Simulation summary

Q: What does r2SCAN+rVV10 give for a neutral missing oxygen atom in MoY2Te3O12 (#62) (8d site (0.16, 0.51, 0.04), O-rich conditions)?
A: The E_form is 3.14 eV.

Task: estimate the DFT-r2SCAN result for a neutral missing titanium atom in AlTi3N (#221) (Ti-rich regime).
Answer: E_form 1.62 eV

Task: estimate the r2SCAN+rVV10 result for a neutral missing yttrium atom in ScY3Sb2 (#72) (Wyckoff 4a, (x, y, z) = (0, 0, 0.25), Y-rich chemical potentials).
Answer: E_form 0.58 eV

Task: estimate the r2SCAN+rVV10 result for a neutral missing hafnium atom in Bi5HfLa3 (#193) (Hf-rich regime).
Answer: E_form 2.13 eV

Task: estimate the DFT-r2SCAN result for a neutral missing lanthanum atom in SnLa (#63) (La-rich regime).
Answer: E_form 2.94 eV

Task: estimate the r2SCAN+rVV10 result for a neutral missing potassium atom in K3BS3 (#14) (lattice site 4e, (x, y, z) = (0.28, 0.68, 0.89), at the K-rich chemical potential).
Answer: E_form 3.06 eV

Task: estimate the DFT-r2SCAN result for a neutral As vacancy in DyAs (Fm-3m) (As-rich).
Answer: E_form 3.72 eV

Q: What does r2SCAN+rVV10 give for a neutral missing antimony atom in ordered Sb2Se2.625S0.375 (#2) (Wyckoff position 2i (0.21, 0.88, 0.97), Sb-rich limit)?
A: The E_form is 2.11 eV.

Q: What does DFT-r2SCAN give for a neutral missing silicon atom in Ti2Si (#140) (Si-rich regime)?
A: The E_form is 3.52 eV.

Task: estimate the DFT-r2SCAN result for a neutral missing tin atom in L21 SnTiPd2 (Sn-rich regime) (remark: Another defect let the crystal relax to a form that is 5 meV per atom lower, so the crystal may be unstable, though in a metal so small a gain may come from the sampling of k-points).
Answer: E_form 1.21 eV

Task: estimate the DFT-r2SCAN result for a neutral missing phosphorus atom in ordered In0.75Ga0.25P (#215) (P-rich regime).
Answer: E_form 3.05 eV

Q: What does DFT-r2SCAN give for a neutral V vacancy in monoclinic InVO4 (C2/m) (site 4i at 0.27 0 0.91, V-rich)?
A: The E_form is 12.01 eV.